Calculated properties

[optB88-vdW//rev-vdW-DF2] SiH2SiH2(ads) on TaSi2(10-12) with Si termination (remark: the same calculation in rev-vdW-DF2 missed its lab check; an adsorbate has partly split): formation energy w.r.t. SiH4(g) + H2(g) = -1.26 eV
[transition-state theory on rev-vdW-DF2//r2SCAN+rVV10] bare TiN(100) surface, reaction Hf(NMe2)4 → C8H23HfN4* + H* (by C-H scission, on the surface's metal atoms; Hf(NMe2)4 = tetrakis(dimethylamido)hafnium) at a full inhibitor layer of butylphosphonic acid (bound by BuPO3H2 → PC4H10O3* + ½ H2; 5.6 per nm²), 1.78 nm² cell, gas at 10 Pa (remark: not checked against measurements; a surface atom is drawn up, over an unknown barrier; from a constrained structure, not a true saddle; its electronic state is in doubt; with estimated vibrations): log10 of the rate constant from the adsorbed state in s⁻¹ at 250 °C = -85.4
[r2SCAN + one-dimensional multiphonon theory with HSE06 coupling] α-Al2O3 (R-3c), interstitial Rh, net spin 0 μB at charge -1 and 1 μB at charge -2 (remark: the same atoms are lower as another defect; from an extrapolated curve; such values missed their lab check badly, and real capture can be far faster): direct multiphonon electron capture cross-section at 300 K, charge state -1 = 8.4e-19 cm²
[DFT (PBEsol)] the Zr adatom on Al/Zr-terminated L12 Al3Zr(111), ideal cut (remark: not checked against measurements; its lowest form is Zr on Al's site plus Al adatom; uses lower magnetic states in which it wasn't relaxed): effective formation energy at 300 °C relative to the stoichiometric bulk crystal = 2.56 eV
[B3LYP-D4/C-PCM] hydrolysis of the Si–Cl bond of SiCl3-Cl in water, 3 further explicit waters, in pure water, associative path (remark: this method missed its lab check): Gibbs energy change at 25 °C on going from the structure at the foot of the ωB97M-V barrier to the one at its top = 52.5 kJ/mol
[DFT (PBEsol)] ZrSi (zirconium monosilicide) (#63), vacancies created by randomly removing Zr atoms, 6.2 per 100 lattice sites, or 12% of the Zr sites: ρ = 5.23 g/cm3, volumetric strain with respect to the ideal crystal with an equal number of sites (error bar of at least 0.5 percentage points) = -0.9 %
[BEEF-vdW on rev-vdW-DF2 geometries] (110) face of bare tungsten, ordered monolayer of the phosphonic acid C8H19O3P (R-PO(OH)2 → RPO3* + H2, R = octyl) (remark: not checked against measurements; a small difference, which magnifies errors): reaction energy ΔEr per molecule inserted into the monolayer (from 3.54 to 4.04 molecules/nm², negative if downhill) = -3.2 eV, reaction energy ΔEr per molecule inserted into the monolayer (from 4.04 to 4.72 molecules/nm², negative if downhill) = -3.3 eV
[PBEsol + defect scattering theory] PtAl (P213), off-center Cl on Pt's site (remark: not checked against measurements; only the initial slope, as a whole at.% may add far less; may not be converged with the cell's size): residual resistivity per atomic percent in the dilute limit = 261 μΩ cm per at.%
[r2SCAN+rVV10] TiCl4 adsorbed at the bare (001) face of β-Mo2N, coverage 0.69 per nm², intact (remark: the surface is metastable, as it has a lower form): surface deformation energy = 0.57 eV, E(adsorbate in adsorbed geometry) − E(relaxed free adsorbate) = 3.26 eV, interaction energy between the distorted adsorbate and distorted surface = -8.49 eV, nonlocal correlation contribution to the adsorption energy (dispersion) = -0.75 eV, change in zero-point vibrational energy on adsorption = 0.03 eV, ω_max of the adsorbate (harmonic) = 341 cm^-1
[r2SCAN-D4//ωB97X-D3(BJ)] gaseous CoO, name: cobalt monoxide (remark: not checked against measurements; a ground state's spin is unsure): EA_ad = 1.58 eV
[r2SCAN-D4//ωB97X-D3(BJ)] gas-phase dissociation Hf(SiH3)(OMe)3 → Hf(SiH3)(OMe)2 + OCH3 (remark: not checked against measurements): dissociation energy at 0 K = 5.24 eV
[B2GP-PLYP-D3(BJ)//ωB97X-D3(BJ)] gaseous CrOCl, name: chlorooxochromium (remark: not checked against measurements; spin-contaminated; a ground state's spin is unsure): first adiabatic ionization energy = 9.14 eV
[ωB97M-V//ωB97X-D3(BJ)] gaseous TiCl4, name: titanium tetrachloride (remark: not checked against measurements): first adiabatic ionization energy = 11.32 eV, VEA = 2.50 eV
[r2SCAN+rVV10] c-ZrO2 (110) slab in vacuum (Fm-3m, 7 cation layers), bare, held to its symmetry (remark: not checked against measurements): polymorph energy of the bulk from which the slab was cut, measured from the monoclinic (P21/c) bulk = 138.1 meV per cation
[optB88-vdW//rev-vdW-DF2] the reaction Nb(CH3O)5(g) + 2 SiH2Cl2(g) → NbSi2(s) + 5 HCHO(g) + 5/2 H2(g) + 4 HCl(g) (remark: this method missed its lab check, putting depositions too far uphill): reaction energy without zero-point or thermal corrections = 10.97 eV, reaction free energy at 200 °C with each gas at 1 bar = 4.63 eV, reaction free energy at 300 °C with each gas at 1 bar = 3.53 eV, reaction free energy at 400 °C with each gas at 1 bar = 2.43 eV
[scalar-relativistic MP2] pair of neutral Kr and In atoms in vacuum, lowest electronic state found, head-on collision, by centre-of-mass energy (remark: not checked against measurements): distance of closest approach r0 at E = 1000 eV = 0.676 Å, distance of closest approach r0 at E = 3000 eV = 0.4761 Å
[r2SCAN+rVV10 on r2SCAN geometries] an extra Co atom in amorphous GeSe2, mean over cells' lowest sites (remark: not checked against measurements; a learned potential made the glass; the guest binds to a flaw of the glass in some cells; charge or spin leaves the guest in some cells): (0/-1) charge transition level above the VBM = 1.03 eV
[r2SCAN+rVV10//rev-vdW-DF2] CH3C(CH)CHC(CH2)CH3* → CH3C(CH)CHC(CH)CH3* + H* on Ru(10-15) (remark: the same calculation in rev-vdW-DF2 missed its lab check): activation barrier relative to the adsorbed reactant = 0.37 eV
[LC-ωPBE-D3(BJ)/SMD//B3LYP-D4] OH⁻-induced splitting of the Hf–O bond in a water-solvated hafnium silicate cluster (Hf(OH)3-OSi(OH)3), 3 further explicit waters, etchant at 1 mol/L, hydrolysis (remark: this method missed its lab check; the metal has fewer neighbors than in many solids, so may react far more easily than its film; the metal may hold too few waters; ωB97M-V's barriers on metals are below measured ones; forms with a further bridge, which can be much lower, were left out): activation free energy at 25 °C (largest rise from the reactants or any earlier minimum) = 52.6 kJ/mol, decadic logarithm of the Eyring–Polanyi rate per bond in s⁻¹ at 25 °C with etchant at 1 mol dm⁻³ = 3.6
[binary-encounter-Bethe (BEB) theory on Hartree-Fock orbitals with an ωB97M-V threshold] gaseous Ni(C2H4)(CO), name: carbonyl(ethylene)nickel (remark: not checked against measurements; its ionization threshold is unsure; Hartree-Fock's electronic state may differ from DFT's): σ_ion (total, electron impact, 50 eV) = 9.49 Å², σ_ion (total, electron impact, 70 eV) = 10.6 Å², σ_ion (total, electron impact, 100 eV) = 11.0 Å², σ_ion (total, electron impact, 200 eV) = 9.73 Å², σ_ion (total, electron impact, 500 eV) = 6.39 Å², σ_ion (total, electron impact, 1000 eV) = 4.08 Å²
[transition-state theory on HSE06-D3(BJ)//r2SCAN+rVV10] amorphous Si3N4 surface with 4.3 NH2 nm⁻² and 4.3 NH nm⁻², reaction [C4H11O3Si]* + Mo(CO)6 → [C4H11O3Si]Mo(CO)5* + CO at a full inhibitor layer of butyltrihydroxysilane (bound by Si(nBu)(OH)3 + NH2* → SiC4H11O3* + NH3; 3.4 per nm²), 1.16 nm² cell, gas at 10 Pa (remark: not checked against measurements; from a constrained structure, not a true saddle; its edge-sharing tetrahedra may be unusually reactive; one patch of a glass that a learned potential made; the slab has a lower form; with estimated vibrations): Arrhenius activation energy for reaction from the adsorbed state (250 °C) = 1.79 eV, log10 of the rate constant from the adsorbed state in s⁻¹ at 250 °C = -5.0, log10 of the probability of reaction per gas-surface collision at 250 °C = -17.3
[r2SCAN+rVV10] H/Si(110) at a coverage of one H on every top-layer Si atom, etch step (*Si)SiCl3 + HCl(g) → *SiH + SiCl4(g) (HCl breaking the last Si-Si back bond; once the site has reacted with 2 HCl), 1.25 nm² cell (remark: may include the relief of strain in an etched pit): ΔZPE of reaction (isolated reactants to isolated products) = 0.06 eV
[RPBE] V_O defect in the interface region of a-HfO2 on a-SiO2, 0.3 Å into the amorphous HfO2 from interface 1, total charge 0, reaction: the O vacancy + H2 → 2 H on its cations (remark: one path at one site in one model; the H2 is bound to the site; the reactants have a lower arrangement; not checked against measurements): initial-state energy on the reaction path, measured from the bare neutral site and isolated H2 = 0.96 eV
[r2SCAN meta-GGA] amorphous InGaO_x (In/Ga = 1/2), Ga atom (bonded to 4 O; 3.15 Å from the defect) at interstitial H (charge -1; as H on metal; nearest metals Ga at 1.5 Å, In at 3.0 Å, In at 3.0 Å, Ga at 3.1 Å and Ga at 3.2 Å) (remark: not checked against measurements; a learned potential made the glass; usually not the lowest form at this charge; without the cell's charged background, about 0.2 eV higher per unit of positive charge; with the core hole its sign may differ): initial-state Ga 1s binding energy relative to the average for gallium in the defect-free film = 0.01 eV, initial-state gallium 1s core-electron binding energy minus that of the same atom without the defect = -0.01 eV
[ωB97M-V//PBE0-D3(BJ)] the gas-phase reaction ScCl2(SMe) → ScCl2 + SMe (remark: not checked against measurements): bond dissociation enthalpy at 298 K = 343.4 kJ/mol, ΔG (298 K, 1 bar) = 298 kJ/mol, ΔG (500 K, 1 bar) = 265 kJ/mol, ΔG (700 K, 1 bar) = 232 kJ/mol
[r2SCAN+rVV10] wz-AlN with a cation-site Nd concentration of 33.3%, stress-free, one quasi-random Al32Nd16N48 cell: average effective coordination number of Al = 3.9, mean bond distance of Al to its bonded neighbours = 1.928 Å, average effective coordination number of Nd = 4.0, mean bond distance of Nd to its bonded neighbours = 2.319 Å, average effective coordination number of N = 3.1, mean bond distance of N to its bonded neighbours = 1.963 Å
[CCSD(T)//ωB97X-D3(BJ)] reaction Ir(CO)(PF3)(g) + e⁻ → Ir(CO)(g) + PF3⁺(g) + 2e⁻ (remark: not checked against measurements): thermochemical onset at 0 K = 13.16 eV
[r2SCAN meta-GGA] near-interface Si dangling bond (three Si–C back bonds) in model 2 of polar-face 4H-SiC/SiO2 after H addition, 0.8 Å into the 4H-SiC from interface 1, the Si face, (0001), of 4H-SiC against SiO2 (remark: one site in one model; this method missed its lab check): Si-H bond length, charge state 0 = 1.467 Å, silicon–hydrogen harmonic stretching wavenumber, charge state 0 = 2335 cm^-1, Si-H stretch wavenumber with anharmonic correction, charge 0 = 2278 cm^-1, Si-D stretch frequency in the harmonic approximation, charge state 0 = 1680 cm^-1, anharmonic fundamental Si–²H stretch wavenumber, charge state 0 = 1650 cm^-1
[ωB97M-V/SMD//B3LYP-D4 with 12 explicit outer waters plus a DLPNO-CCSD(T) correction found without them] deprotonation of aqueous [Ir(NH3)(H2O)5]³⁺ to give [Ir(NH3)(OH)(H2O)4]²⁺ and H⁺ (remark: the same calculation in ωB97M-V/SMD missed its lab check; the method's mean absolute error on like measurements is 1.9 log units): acid dissociation exponent at 25 °C = 3.3
[r2SCAN-D4//ωB97X-D3(BJ)] dipolar dissociation (DD) channel e⁻ + CrOCl2 → Cl⁻ + [CrOCl]⁺ + e⁻ (gas phase) (remark: not checked against measurements; a ground state's spin is unsure): thermochemical onset at 0 K = 9.44 eV
[ωB97M-V/SMD//B3LYP-D4] Si-O hydrolysis in SiF3-OSi(NH2)3 (SiON cluster model, aqueous, H3PO4-assisted), 3 further explicit waters, etchant at 1 mol/L, associative path (remark: this method missed its lab check): Eel(TS4, H transfer) − Eel(separated reactants) = -73.7 kJ/mol, ΔE(INT4, adduct) vs. separated reactants = -73.9 kJ/mol, electronic energy of the fifth transition state relative to the separated reactants (H transfer) = -64.8 kJ/mol, ΔEel(INT5, adduct) vs. separated reactants = -77.0 kJ/mol, electronic energy of the sixth transition state relative to the separated reactants (Si-O breaks) = -76.2 kJ/mol, electronic energy of the product complex relative to the isolated reactants = -95.8 kJ/mol
[r2SCAN + a Boltzmann size-effect model] Al3Ni (Pnma), (101) top surface, current in that plane and perpendicular to [010], single crystal with fully diffuse surfaces (remark: not checked against measurements; its bulk resistivity comes from a calculation that missed its lab check): thin-film resistivity at 295 K and 5 nm thickness = 30.7 μΩ cm, thin-film resistivity at 295 K and 10 nm thickness = 23.5 μΩ cm, thin-film resistivity at 295 K and 20 nm thickness = 19.2 μΩ cm